Simulation summary

NiAu2CuSn2 (Immm) (+2.25% uniaxial strain along [001], other dimensions held) was studied in DFT-HSE06, where its calculated band gap equals 0.00 eV.
Within HSE06+BSE, SrF<sub>2</sub> (P-62m) is found to have a refractive index at 589 nm with excitons of 1.613. As measured, SrF2 (Fm-3m) has a refractive index of 1.4461 (at 404.6 nm, 288 K).